Task: estimate the PBEsol result for ordered SrAl0.25In0.75 [Pm].
Answer: volume 34.6 Å3/atom

Task: estimate the PBEsol result for the (1 0 1) facet of FeRh5Pt4 [P4/mmm] (10.7 Å film) (remark: not the ground state).
Answer: total magnetic moment per atom 0.27 Bohr magnetons per atom

Task: estimate the PBE0-1/3 result for an Au-for-Cu substitution (AuCu) (site 2 of 2) in Cu2ZnSnS4 [I-4] (1 in 8).
Answer: calculated HOMO-LUMO energy gap ΔEHL 2.518 eV

Q: What does PBEsol give for the (11-20) facet of HfZr3Sb2P2 [P3m1] (9.5 Å film)?
A: The work function is 4.05 eV.

Q: What does r2SCAN+SOC give for a Si-for-Ge substitution (SiGe) in SrCuPtGe2 [I-4m2] (1 in 10)?
A: The mean density of states in a window of roughly ±0.4 eV centred on EF is 0.436 states/eV per atom.

Q: What does PBEsol give for the (110) surface of Ba2CaRuO6 [Fm-3m] (5.9 Å film) (remark: not the ground state)?
A: The largest local magnetic moment (spin contribution) is 0.933 Bohr magnetons.

Q: What does r2SCAN+SOC give for a Ba-for-Ti substitution (BaTi) in Ti3Sn [Pm-3m] (1 in 24)?
A: The mean density of states in a window of roughly ±0.4 eV centred on EF is 1.252 states/eV per atom.

Task: estimate the PET-MAD-S 1.6+D3(BJ) (machine-learned potential) result for Cu2TeBr6 [R-3].
Answer: volume 27.9 Å3/atom

Q: What does LDA give for a neutral S vacancy defect (VS) (site 4 of 6) in NbW3S6Te2 [Cm] (24-atom cell)?
A: The mean density of states in a window of roughly ±0.4 eV centred on EF is 0.384 states/eV per atom.

Q: What does r2SCAN give for a Se-for-O substitution (SeO) (site 1 of 8) in HfNb2TiO8 [Pm] (1 in 16)?
A: The ΔE_sub is 2.99 eV.

Q: What does r2SCAN give for Pt4AuZn3 [Fmmm]?
A: The mean density of states in a window of roughly ±0.4 eV centred on EF is 0.306 states/eV per atom.

Task: estimate the r2SCAN+D3(BJ)-ATM result for a 2D form of ThOI2 [R3m] (4 layers).
Answer: ionization potential (IP) 6.04 eV

Q: What does r2SCAN give for the (0 0 1) facet of ScHfAg [Pnma] (18.1 Å film)?
A: The mean distance to the closest neighbouring atom is 2.955 Å, the slab thickness between the outermost nuclei is 16.16 Å and the minimum distance between any two atoms is 2.912 Å.

Task: estimate the r2SCAN result for the (0001) facet of ordered YGa1.5Al1.5 [R-3m] (9.3 Å film).
Answer: mean distance to the closest neighbouring atom 2.809 Å, slab thickness between the outermost nuclei 6.818 Å and minimum distance between any two atoms 2.737 Å

Task: estimate the WC result for KCaBr3 [R-3].
Answer: calculated E_gap 4.58 eV

Task: estimate the HSE06 result for the (1 1 0) facet of Y5ScAl4 [P4/mmm] (5.0 Å film) (remark: doubtful).
Answer: mean density of states in a window of roughly ±0.2 eV centred on EF 0.646 states/eV per atom